First-principles data

| compound | case | method | remark | 298 K enthalpy referenced to the isolated reactants [kJ/mol] |
|---|---|---|---|---|
| product complex of the gas-phase reaction Si(CH3)3(N(CH3)2) + Si(NH2)(OSiH3)3 → Si(CH3)3(NHSi(OSiH3)3) + HN(CH3)2 | singlet; second reactant: a molecular model of an amino group on oxide; surface modeled: silicon oxynitride | ωB97M-V//ωB97X-D3(BJ) | not checked against measurements | -52.4 |
| the reactant complex of the gas-phase oxidative addition Ni(PF3)3 + HCl → NiHCl(PF3)3 | singlet | PW6B95-D3(BJ)//ωB97X-D3(BJ) | not checked against measurements | -31.1 |
| intermediate minimum on the potential energy surface for the gas-phase ligand exchange WBr5 + BH3 → WHBr4 + BH2Br | doublet, with both the old and the new bonds | PBE0-D3(BJ)//ωB97X-D3(BJ) | not checked against measurements; strong spin-orbit coupling is left out | -95.0 |
| reactant complex of the gas-phase ligand exchange Al(CH3CH(CH3)O)(CH3)2 + BH3 → AlH(CH3)2 + BH2OCH(CH3)2 | 2S+1 = 1 | ωB97M-V//ωB97X-D3(BJ) | not checked against measurements | -122.5 |